Crystal & Case & Theory & Remark & Q_Bader of Mo (ground state) [e] & Bader charge of Mo with the core hole (hole charge included) [e] \\
\hline
clean (110) surface of molybdenum & surface Mo atom (bonded to 10 Mo, and to C and S of the adsorbate; 0.2 Å above the adsorbate-free surface's top heavy atom) beside reacted thiophene (rearranged), coverage 0.89 per nm² & r2SCAN on r2SCAN+rVV10 geometries & other products may be lower & 0.45 & -0.02 \\